| crystal | space group | case | theory | remark | calculated band gap Eg [eV] | experiment |
|---|---|---|---|---|---|---|
| Rb4K8SbAsBi2 | Imm2 | under an applied pressure of 2 GPa | mTASK | - | 3.14 | - |
| YAgO2 | P63/mmc | - | DFT-r2SCAN | - | 2.89 | - |
| SnSe2 | Pbcn | - | LMBJ | doubtful: so small a gap may close between the k-points | 0.07 | SnSe2 (phase not stated): band gap = 1.0 eV (single crystal, indirect) |
| CsRb3Pd2H8 | P-4 | under an applied pressure of 1 GPa | DFT-r2SCAN | - | 3.26 | - |